Ba$_2$Bi$_2$O$_2$Te$_3$ in C2/m, with the lattice vectors of Ba$_2$Bi$_2$O$_2$Se$_3$
functional: PBEsol
remark: without LO-TO splitting
highest Γ-point phonon frequency: 487 cm^-1

Ga$_3$NAs$_2$ in P3m1, (10$\bar{1}$0) plane strained biaxially by +1.2%
functional: MACE-MPA-0 (machine-learned potential)
remark: without LO-TO splitting
highest Γ-point phonon frequency: 505 cm^-1

Ag$_5$Cu$_3$ in P4/mmm, +0.75% uniaxial deformation along [110]
functional: PET-OMat-S (machine-learned potential)
remark: without LO-TO splitting
highest Γ-point phonon frequency: 214 cm^-1

NbPt2 in P6/mmm, at 12 GPa
functional: optB88-vdW
remark: without LO-TO splitting
highest Γ-point phonon frequency: 201 cm^-1

Ca$_2$ZnNi$_2$ in Immm
functional: HSE06
remark: without LO-TO splitting
highest Γ-point phonon frequency: 209 cm^-1

ZrMoSe3Te in P3m1, at 1 GPa
functional: rVV10
remark: without LO-TO splitting
highest Γ-point phonon frequency: 309 cm^-1

Ge$_2$PtS$_2$Te in P3m1
functional: PBEsol
remark: without LO-TO splitting
highest Γ-point phonon frequency: 231 cm^-1

In4AlN4As in Imm2
functional: SevenNet-l3i5 (machine-learned potential)
remark: without LO-TO splitting
highest Γ-point phonon frequency: 570 cm^-1